DFT results

polar orthorhombic (Pca21) HfO2 with Sn on 6.25% of the cation sites, 0% biaxial strain relative to the polar phase's (001) plane, lowest-energy orientation for this phase, one Hf30Sn2O64 SQS cell by DFT-LDA (remark: not checked against measurements) → computed E_gap (counting any defect levels) 3.82 eV
amorphous In-Zn mixed oxide with a molar In-to-Zn ratio of 5:1, In atom (with a share of the trapped electrons; neighbours O at 2.11, 2.17, 2.17 and 2.62 Å; nearest metal In at 2.78 Å; 3.29 Å from the defect) at interstitial H (charge -1; as a hydroxyl; nearest metals In at 2.7 Å, In at 2.7 Å, In at 2.9 Å, In at 3.3 Å and In at 3.3 Å) by HSE06 ΔSCF on r2SCAN geometries (remark: not checked against measurements; a learned potential made the glass; metals trap two of the electrons, and in HSE06 such forms are almost never as stable as charge +1; includes a lasting rearrangement of the glass; without the cell's charged background, about 0.2 eV higher per unit of positive charge) → In 3d BE shift vs. mean In BE of the defect-free film -0.36 eV
ordered Hf0.5Zr0.5O2 in Pc, Ti_Hf–C_O center, polar orthorhombic phase, Hf and Zr in alternate (001) planes, charge +1, spin 1/2, on the O site with 2 Hf and 1 Zr at a mean 2.11 Å, about C1 symmetry, nucleus: Zr with 6 O at 2.03 to 2.28 Å and 1 C at 2.59 Å, 2.59 Å from the atom with the most spin by PBEsol on HSE06 geometries (remark: hardly checked against measurements for such a metal; this charge is never the stable one; the isotropic part lacks core polarization) → anisotropic component (A∥ − A_iso)/2 of the ⁹¹Zr hyperfine tensor -9.22 MHz
Si at the Σ13 (510)[001] symmetric tilt grain boundary in fcc Al, area per solute atom of 1.22 nm² by r2SCAN meta-GGA (remark: this method missed its lab check) → lowest segregation energy, referenced to a substitutional site in bulk Al (negative values favour segregation) -0.44 eV
reaction ZrCp2* → Zr(Cp)* + (Cp)* on Al-terminated D023-ZrAl3(110) by harmonic transition-state theory on rev-vdW-DF2 (remark: this method missed its lab check on barriers; the saddle is mainly another motion than the bond's breaking) → log10 of the forward rate coefficient in s⁻¹ at 200 °C 9.6, log10 of the forward rate coefficient in s⁻¹ at 300 °C 10.2, log10 of the forward rate coefficient in s⁻¹ at 400 °C 10.7, log10 of the reverse rate coefficient in s⁻¹ per surface site at 300 °C, for unit coverages of the reacting species 5.9
hydroxylated (-111) surface of monoclinic HfO2 (2.3 terminal OH/nm², 2.3 bridging OH/nm², 2.3 H2O/nm²), N atom (bonded to 2 H and C, and to Hf of the surface; donating an H bond to O) of intact adsorbed aniline, adsorbed at a surface density of 0.76 × 10¹⁴ per cm² by PBEsol ΔSCF on r2SCAN+rVV10 geometries (remark: its lab check passed, but had no case like this) → N 1s core-level binding energy (CLBE, from the surface's pre-adsorption vacuum level, aligned to one measured peak) 404.97 eV
alpha-quartz O2Si, Zr_Si–N_O center, charge +2, spin 1/2, about C1 symmetry, nucleus: Si with 3 O at 1.58 to 1.69 Å and 1 N at 1.79 Å, 1.79 Å from the atom with the most spin by HSE06 hybrid DFT → N↑ − N↓ in the atom's Voronoi cell 0.011 electrons, spin-up minus spin-down s occupation in the atom's PAW sphere -0.002 electrons, p-orbital spin population in the atom's PAW sphere -0.003 electrons, d-orbital spin population in the atom's PAW sphere 0.005 electrons
one HCl molecule on free-standing monolayer 1H-MoS2, vacancy of one Mo plus all six S neighbours by RPBE-D3(0) on r2SCAN+rVV10 geometries (remark: r2SCAN+rVV10 missed its lab check on the few such cases measured; the empty opening is metastable; one such state, which may not be the lowest) → E(dissociated, chemisorbed) − E(free gas + sheet) -3.24 eV